Calculated properties

formula & symmetry & method & remark & energy of formation [eV per atom] \\
\hline
ordered SnSi₂.₅Ge₁.₅C₂ & R3m, #160 & r2SCAN+rVV10 & - & 0.39 \\
LaRhP & I4₁md, #109 & RPA@r2SCAN & doubtful: it includes the strain energy of another functional's geometry & -1.24 \\